## CoSn2, (100) film, about 13 Å thick, with Zr for the outermost Sn
LDA results
density of electronic states g(E) within roughly 0.2 eV on either side of the Fermi level: 0.716 states/eV per atom

## Sc3MnAl3Si2 (P31m)
PBEsol+DMFT results
remark: not the ground state
largest long-lived d-shell local moment in the paramagnetic state: 1.970 μ_B
largest instantaneous d-shell magnetic moment: 2.596 μ_B

## InGaAlP3(0 1 0) surface (Cc), 11.9 Å film
HSE06 results
γ_surf: 0.9 J m⁻²

## Ba4PtO6 (R-3c), In substituting for Pt, 1 in 4
r2SCAN+rVV10 results
ΔE_sub: -1.5 eV

## zinc blende ZnS
LDA results
calculated E_g: 2.0 eV
experiment: band gap = 3.7 eV (zinc blende)

## Mg2Zn2S3Se (R3m), Cd substituting for Zn (next to 4 S), 1 in 8
r²SCAN results
cell length a: 3.969 angstrom
c-axis lattice parameter: 39.12 angstrom
⟨d⟩ from the doped site to its 4 NNs: 2.529 angstrom
relative variation of the volume per atom: 1.652 %

## Hf3Ti3Al2 (Pmmm)
MVS results
density of electronic states g(E) within roughly 0.4 eV on either side of the Fermi level: 0.979 states/eV per atom

## TiVC2, (11-20) film, about 7 Å thick (on the ordered crystal's own axes)
PBEsol results
cell length a: 5.161 angstrom
b-axis lattice constant: 9.646 angstrom
mean nearest-neighbour (NN) spacing: 1.930 angstrom
out-of-plane distance between the outermost atoms: 6.071 angstrom

## Zr4RhGa(1 0 0) surface (I422), 6.6 Å film
r²SCAN results
mean nearest-neighbour (NN) spacing: 2.667 angstrom
geometric slab thickness excluding atomic radii: 4.779 angstrom
shortest interatomic distance: 2.543 angstrom

## Ta2NbAl9 (I4/mmm), Fe_{Al} center (site 4 of 4), 1 in 36
HSE06 results
ΔE_sub: 0.8 eV

## Sc6AlN7 (R-3m), Ge_{N} center (site 1 of 4), 4.76% Ge
PBEsol results
remark: doubtful
total spin moment m_s of the cell: 0.199 μ_B
maximum site-projected spin moment: 0.051 μ_B

## alpha-PbO2-type TiO2, As_{Ti} center, 1 in 8
r²SCAN results
ΔE_sub: 7.2 eV